| Formula | Case | Functional | Remark | Result |
|---|---|---|---|---|
| a-HfO2 slab with 6.7 surface OH per nm² | reaction Hf(NMe2)4 → HfC8H24N4(H)* (in which the surface's O-H bond parts, with what it took from the surface in brackets; Hf(NMe2)4 = tetrakis(dimethylamido)hafnium) at a full inhibitor layer of hexanethiol (bound by HexSH + OH* → C6H13S* + H2O; 4.2 per nm²), less one molecule per cell,, 1.19 nm² cell | rev-vdW-DF2//r2SCAN+rVV10 | not checked against measurements; from a constrained structure, not a true saddle; one patch of a glass that a learned potential made; the reference layer relaxed to a lower form; the top may be a constrained point on the way into the layer | transition-state energy (relative to the separated reactants) -0.31 eV; shift of the transition-state energy by the inhibitor (inhibited less uninhibited surface, each at its best site) 1.57 eV |
| amorphous Al2O3 with 7.2 OH per nm² | reaction PhPO3H2 → C6H6O3P* + H* (by O-H scission; PhPO3H2 = phenylphosphonic acid), 1.11 nm² cell | ωB97M-V//r2SCAN+rVV10 | r2SCAN+rVV10 missed its lab check on barriers; a lower path may exist; one patch of a glass that a learned potential made; other bonds change too; the slab has a lower form | transition-state energy (relative to the separated reactants) -1.66 eV |
| hydroxylated monoclinic ZrO2(-111), with 4.5 bridging OH per nm² | reaction [C5H7O2]* + MoO2Cl2 → Cl* + [C5H7O2]MoO2Cl* at a full inhibitor layer of acetylacetone (enol) (bound by Hacac + OH* → C5H7O2* + H2O; 3.0 per nm²), 1.33 nm² cell | ωB97M-V//r2SCAN+rVV10 | not checked against measurements; an unconfirmed saddle | transition-state energy (relative to the separated reactants) 0.17 eV; activation barrier (from the adsorbed state) 1.11 eV |
| TiN(111), with a full layer of O in the places of the next N, and H on one O in three, carrying the product of O-H* + MoO2Cl2 → O-MoO2Cl* + HCl | reaction MoO2Cl* + H2 → (MoO2Cl·H2)* (with its H-H bond parted), 0.93 nm² cell | rev-vdW-DF2//r2SCAN+rVV10 | not checked against measurements; other bonds change too | transition-state energy (relative to the separated reactants) 2.10 eV; largest barrier from a minimum on the path itself 1.93 eV; reaction energy (from the separated reactants to the adsorbed products, with the surface annealed) -1.20 eV |
| amorphous phase of SrTiO3 | reaction Ti-O + H2O → Ti-OH + H-O of one molecule with one Ti-O bond, at one 1.76 Å bond picked for a low transition state, with the attacked Ti bonded to 5 O, and the leaving O to 1 Ti and 2 Sr at angles of 96° and 141° to the bond | r2SCAN on r2SCAN+rVV10 geometries | barely checked against measurements; a learned potential made the glass; other bonds change too; probably about 0.2 eV too low, to judge by coupled cluster on molecules; the search is unsure in glasses with a metal; the attacked bond doesn't fully break | transition-state energy (relative to the free gas and the empty glass) -0.25 eV |
| a-SiO2 slab with 4.1 surface OH per nm² | reaction O-H* + Ru(tmm)(CO)3 → O-Ru(CO)3(tmm·H)* (Ru(tmm)(CO)3 = tricarbonyl(trimethylenemethane)ruthenium) at a full inhibitor layer of (3-aminopropyl)triethoxysilane (bound by APTES + H* → SiC7H18NO2* + C2H6O; 1.4 per nm²), less one molecule per cell,, 1.45 nm² cell | rev-vdW-DF2//r2SCAN+rVV10 | not checked against measurements; from a constrained structure, not a true saddle; one patch of a glass that a learned potential made; the slab has a lower form | transition-state energy (relative to the separated reactants) 0.69 eV; activation barrier (from the adsorbed state) 1.39 eV; shift of the transition-state energy by the inhibitor (inhibited less uninhibited surface, each at its best site) 0.45 eV |
| amorphous Si3N4 surface with 4.3 NH2 nm⁻² and 4.3 NH nm⁻² | reaction [C5H7O2]* + Hf(NMe2)4 → NMe2* + [C5H7O2]Hf(NMe2)3 (Hf(NMe2)4 = tetrakis(dimethylamido)hafnium) at a full inhibitor layer of acetylacetone (enol) (bound by Hacac + NH2* → C5H7O2* + NH3; 3.4 per nm²), less one molecule per cell,, 1.16 nm² cell | optB88-vdW//r2SCAN+rVV10 | not checked against measurements; from a constrained structure, not a true saddle; its edge-sharing tetrahedra may be unusually reactive; one patch of a glass that a learned potential made; the slab has a lower form | transition-state energy (relative to the separated reactants) 2.77 eV; activation barrier (from the adsorbed state) 3.99 eV |
| hydrogenated amorphous silicon nitride (a-SiN:H, 20 at.% H, Si44N62H26 supercell) | reaction Si-N + H2S → Si-SH + H-N of one molecule with one Si-N bond, mean over 3 typical bonds | r2SCAN+rVV10 | barely checked against measurements; the glass is a bond-switching model; probably about 0.2 eV too low, to judge by coupled cluster on molecules; many such bonds gave no path; at some sites the attacked bond doesn't fully break; at some sites it includes a lasting rearrangement of the glass; at some sites a higher saddle may lie on the way | transition-state energy (relative to the free gas and the empty glass) 2.79 eV |